First-principles data

formula & space group & method & result \\
\hline
Ga2Ir4MgSc & No. 123 & r²SCAN & colour CIELAB (L*) 76; colour CIELAB (a*) -4; colour CIELAB (b*) 0.00; colour CIELAB (C*) 4 \\
K2OHCl & No. 11 & r2SCAN shifted to the HSE06 gap & onset of direct absorption at 1 per μm 5.63 eV; calculated onset above band gap 0.14 eV; onset of direct absorption at 10 per μm 7.30 eV; direct absorption at 589 nm 0.00 per μm; efficiency of an ideal solar cell 0.5 μm thick by direct absorption 0.0 % \\
PbN2H6Br2 & No. 12 & r2SCAN shifted to the HSE06 gap with spin–orbit coupling & refractive index at long wavelengths 1.87; electronic permittivity 3.49; refractive index at 589 nm 1.94; birefringence at long wavelengths 0.203; birefringence at 589 nm 0.250; Abbe number 15 \\
Zn3Au3Ag2 & No. 71 & r²SCAN & permittivity at 633 nm (ε1) -16; permittivity at 633 nm (ε2) 8.2 \\
SnCrTlCl6 & No. 149 & r2SCAN+U+rVV10 & electron mass (in the ab plane) 4.4 m_e; electron mass (along c) 4.0 m_e \\
LaNiGa6 & P4/mmm & r²SCAN & resistivity times mean free path along worst axis 30.2 ×10⁻¹⁶ Ω m² \\
MoMnF6 & No. 2 & r2SCAN+U & quadrupole coupling size (Mo) 8.52 MHz; highest NQR line (Mo) 2.56 MHz \\
Sn3AuCu & No. 2 & r²SCAN & interband ε2 (3 eV) 9.9; interband ε2 (5 eV) 4.2 \\
beta-Cs2SO4 & - & r²SCAN & mean Bader charge (Cs) 0.90 e; mean Bader charge (S) 4.03 e; mean Bader charge (O) -1.46 e \\
BaMg5Au3 & Cmcm & r²SCAN & states at the Fermi level 0.53 per eV per atom \\
Cr2Cs3I9 & No. 167 & r2SCAN+U+rVV10 & mean electron mass 9.40 electron masses \\
ZnNb6Te8 & P-3 & r²SCAN & mean interband ε2 from 800 to 2500 nm 10 \\